Simulation summary

Calculations on Sr3Fe2O5 (Immm) with DFT (r2SCAN) yield a net magnetic moment μ of 0.0 μ_B/atom.

Calculations on ScBC3 (Pbam) with DFT (PBE) yield an energy above the lowest-energy combination of other phases of 95 meV per atom and a crystal binding energy relative to isolated atoms of 7.06 eV atom⁻¹.